Task: estimate the DFT (r2SCAN) result for the (10-12) surface of Fe3Ni2Si3 (P63/mcm).
Answer: r2SCAN-calculated energy of nondissociative adsorption of H2O -0.44 eV

Q: What does DFT (r2SCAN) give for orthorhombic Hf2TiTa5Au2(001) (Pmma)?
A: The r2SCAN-calculated energy of nondissociative adsorption of H2O is -0.30 eV.

Task: estimate the DFT (r2SCAN) result for triclinic PbLa3Sb4Se4S8(001) (P1).
Answer: r2SCAN-calculated energy of nondissociative adsorption of H2O -0.92 eV

Task: estimate the DFT (r2SCAN) result for hexagonal tungsten monophosphide(10-11) (P-6m2).
Answer: r2SCAN-calculated energy of nondissociative adsorption of H2O -0.82 eV

Task: estimate the DFT (r2SCAN) result for rhombohedral ordered Hf0.8Ti0.2N(10-110) (R-3m).
Answer: r2SCAN-calculated energy of nondissociative adsorption of H2O -0.83 eV

Task: estimate the DFT (r2SCAN) result for trigonal Au3Ti6N4(0001) (P3m1).
Answer: r2SCAN-calculated energy of nondissociative adsorption of H2O -0.24 eV

Q: What does DFT (r2SCAN) give for monoclinic Pb3Bi24ThTe12Se12S4(001) (Cm)?
A: The r2SCAN-calculated energy of nondissociative adsorption of H2O is -0.44 eV.

Q: What does DFT (r2SCAN) give for the (010) surface of Pd13Tl3 (Amm2)?
A: The r2SCAN-calculated energy of nondissociative adsorption of H2O is -0.48 eV.

Task: estimate the DFT (r2SCAN) result for tetragonal Zn3In3As4Te2(001) (P-4m2).
Answer: r2SCAN-calculated energy of nondissociative adsorption of H2O -0.68 eV

Q: What does DFT (r2SCAN) give for tetragonal Pt3Al(101) (P4/mbm)?
A: The r2SCAN-calculated energy of nondissociative adsorption of H2O is -0.74 eV.

Q: What does DFT (r2SCAN) give for the (001) surface of Ta2RuAu (P4/mmm)?
A: The r2SCAN-calculated energy of nondissociative adsorption of H2O is -1.15 eV.

Q: What does DFT (r2SCAN) give for the (0001) surface of HfTiPbN (P-6m2)?
A: The r2SCAN-calculated energy of nondissociative adsorption of H2O is -0.88 eV.

Task: estimate the DFT (r2SCAN) result for monoclinic Ni7Ge3(100) (C2/m).
Answer: r2SCAN-calculated energy of nondissociative adsorption of H2O -0.49 eV

Q: What does DFT (r2SCAN) give for orthorhombic Ta4V3B4C4(001) (Immm)?
A: The r2SCAN-calculated energy of nondissociative adsorption of H2O is -0.60 eV.

Task: estimate the DFT (r2SCAN) result for rhombohedral Ti3Au2N2(0001) (R-3m).
Answer: r2SCAN-calculated energy of nondissociative adsorption of H2O -0.28 eV

Q: What does DFT (r2SCAN) give for hexagonal Hf3Ga2B4(0001) (P-6m2)?
A: The r2SCAN-calculated energy of nondissociative adsorption of H2O is -0.40 eV.

Q: What does DFT (r2SCAN) give for the (0001) surface of WRu7 (P-6m2)?
A: The r2SCAN-calculated energy of nondissociative adsorption of H2O is -0.65 eV.

Task: estimate the DFT (r2SCAN) result for monoclinic Sn9As6OS2(132) (Cm).
Answer: r2SCAN-calculated energy of nondissociative adsorption of H2O -0.40 eV

Task: estimate the DFT (r2SCAN) result for the (111) surface of L12 Pd3Au (Pm-3m).
Answer: r2SCAN-calculated energy of nondissociative adsorption of H2O -0.37 eV

Q: What does DFT (r2SCAN) give for the (001) surface of TiMo2Sb (P4/nmm)?
A: The r2SCAN-calculated energy of nondissociative adsorption of H2O is -0.11 eV.

Q: What does DFT (r2SCAN) give for cubic MnGa4(110) (Im-3m)?
A: The r2SCAN-calculated energy of nondissociative adsorption of H2O is -0.35 eV.

Q: What does DFT (r2SCAN) give for hexagonal Nb2CP(10-10) (P63/mmc)?
A: The r2SCAN-calculated energy of nondissociative adsorption of H2O is -0.88 eV.

Task: estimate the DFT (r2SCAN) result for trigonal In6Zr9N13(0001) (P-3m1).
Answer: r2SCAN-calculated energy of nondissociative adsorption of H2O -0.12 eV

Task: estimate the DFT (r2SCAN) result for orthorhombic Hf8Cu5Pb2(010) (Cmmm).
Answer: r2SCAN-calculated energy of nondissociative adsorption of H2O -0.06 eV

Task: estimate the DFT (r2SCAN) result for monoclinic Au9Ti24N16(001) (Cm).
Answer: r2SCAN-calculated energy of nondissociative adsorption of H2O -0.94 eV

Q: What does DFT (r2SCAN) give for full-Heusler Ru2VGe(110)?
A: The r2SCAN-calculated energy of nondissociative adsorption of H2O is -0.81 eV.

Task: estimate the DFT (r2SCAN) result for the (110) surface of RhIrP (F-43m).
Answer: r2SCAN-calculated energy of nondissociative adsorption of H2O -0.50 eV

Task: estimate the DFT (r2SCAN) result for trigonal Ta2ZnN(0001) (P-3m1).
Answer: r2SCAN-calculated energy of nondissociative adsorption of H2O -0.42 eV

Q: What does DFT (r2SCAN) give for tetragonal trinickel silicide(110) (I-4)?
A: The r2SCAN-calculated energy of nondissociative adsorption of H2O is -0.59 eV.

Task: estimate the DFT (r2SCAN) result for trigonal Zr13Hg6N8(0001) (P-3m1).
Answer: r2SCAN-calculated energy of nondissociative adsorption of H2O -0.27 eV

Q: What does DFT (r2SCAN) give for monoclinic Ga9Ge2SiBiAs5(100) (Cm)?
A: The r2SCAN-calculated energy of nondissociative adsorption of H2O is -0.67 eV.

Q: What does DFT (r2SCAN) give for the (001) surface of B19 WIr (Pmma)?
A: The r2SCAN-calculated energy of nondissociative adsorption of H2O is -0.43 eV.